Computed values

crystal, space group, theory, result
CaIn2O4, Pnma, r2SCAN meta-GGA, field gradient Vzz (Ca) 0.97 ×10²¹ V/m²; field gradient's asymmetry (Ca) 0.47; quadrupole coupling size (Ca) 0.961 MHz; highest NQR line (Ca) 0.201 MHz
tetragonal MnPd₄Au₄, No. 139, r2SCAN meta-GGA, log moment slope with log volume 0.12; hydrostatic bulk modulus 161 GPa
monoclinic Li₂B₂Se₅, No. 15, r2SCAN meta-GGA, energy of formation -0.61 eV/atom
monoclinic Co₃Cr(PO₄)₄, No. 6, r²SCAN+U, bulk over shear modulus 1.20; longitudinal sound speed 6.27 km/s; transverse sound speed 3.94 km/s; mean sound speed 4.34 km/s; Debye temperature 580 K; minimum lattice thermal conductivity 1.6 W/(m K)
domeykite (Cu₃As), -, r2SCAN meta-GGA, mean Bader basin volume (Cu) 12.2 Å³; mean Bader basin volume (As) 18.1 Å³
monoclinic Rh₄Si₃As, No. 6, r2SCAN meta-GGA, field gradient Vzz (As) -9.74 ×10²¹ V/m²; field gradient's asymmetry (As) 0.12; quadrupole coupling size (As) 73.2 MHz; highest NQR line (As) 36.7 MHz
monoclinic Bi₂ZnNiO₆, No. 14, r²SCAN+U, log moment slope with log volume 0.64; hydrostatic bulk modulus 112 GPa
hexagonal BaAl(BO₃)F₂, No. 176, r2SCAN meta-GGA, bulk modulus 79 GPa
Ba3Sr2CaTe6, C2/m, r²SCAN+rVV10, hole mass (at 25° from [10−1]) 0.63 m_e; hole mass (along b) 0.68 m_e; hole mass (at 17° from [101]) 0.69 m_e
trigonal ordered CaPd₂Ge₀.₅Si₀.₅, No. 164, r2SCAN meta-GGA, plasma frequency 5.86 eV; rms Fermi velocity 7.23 ×10⁵ m/s; resistivity times mean free path 11.0 ×10⁻¹⁶ Ω m²; lowest plasma frequency 3.45 eV; highest plasma frequency 6.75 eV; resistivity times mean free path along best axis 8.67 ×10⁻¹⁶ Ω m²
orthorhombic Ba₂Au₆AlSi, No. 71, r2SCAN meta-GGA, states at the Fermi level 0.30 per eV per atom
tetragonal Mg₁₄ZnIn, No. 123, r2SCAN meta-GGA, permittivity at 633 nm (ε1) -32; permittivity at 633 nm (ε2) 11
orthorhombic Y₃SbSe, No. 62, r²SCAN+rVV10, net moment 0.00 μB/atom
orthorhombic TlAgCd₂F₈, No. 47, r2SCAN meta-GGA, plasma frequency 0.74 eV; rms Fermi velocity 1.51 ×10⁵ m/s; resistivity times mean free path 202 ×10⁻¹⁶ Ω m²; lowest plasma frequency 0.64 eV; highest plasma frequency 0.82 eV; resistivity times mean free path along best axis 130 ×10⁻¹⁶ Ω m²
Sr6AsS4, Cmcm, r²SCAN+rVV10, magnetisation 0.036 T; spin polarisation at Fermi level 21 %
tetragonal Pd₂AgAu, No. 139, r2SCAN meta-GGA, mean Bader basin volume (Pd) 15.7 Å³; mean Bader basin volume (Ag) 14.9 Å³; mean Bader basin volume (Au) 17.9 Å³
hexagonal Cs₂RbBi, No. 194, r²SCAN+rVV10, mean electron mass 0.17 m_e
tetragonal TiNiRhGe, No. 119, r2SCAN meta-GGA, volume 13.4 Å³/atom
La3Ir4Al7, C2/m, r2SCAN meta-GGA, "electrons per atom (filled shells, Al 3p) 2.0; band centre from the Fermi level (filled shells, Al 3p) -3.38 eV"
rhombohedral Sc₈P₃NSe₃, No. 166, r2SCAN meta-GGA, permittivity at 633 nm (ε1) 3.5; permittivity at 633 nm (ε2) 6.7
triclinic C₁₆H₁₃ClN₂S, No. 2, HSE06 hybrid DFT, theoretical band gap 2.42 eV
orthorhombic Sc₃Cu₄Sn₂Si₂, No. 71, r2SCAN meta-GGA, permittivity at 633 nm (ε1) 7.8; permittivity at 633 nm (ε2) 21
monoclinic Ca₈Ir₂Sn, No. 5, r2SCAN meta-GGA, nearest neighbours (Ca–Ir) 2.87 Å; nearest neighbours (Ca–Sn) 3.14 Å
monoclinic RbPbTaS₄, No. 11, HSE06 hybrid DFT, theoretical band gap 3.30 eV